| Crystal | System | Functional | Shortest Si–Cl bond length (central atom to ligand) [Å] | Maximum Si–Cl distance (central atom to ligand) [Å] | Silicon–oxygen distance [Å] | θ_min(Cl–Si–Cl) [deg] | Largest Cl–Si–Cl bond angle [deg] | Minimum Cl-Si-O angle [deg] |
|---|---|---|---|---|---|---|---|---|
| gaseous SiCl3(OH) | name: trichloro(hydroxy)silane | ωB97X-D3(BJ) | 2.014 | 2.028 | 1.619 | 108 | 110 | 107 |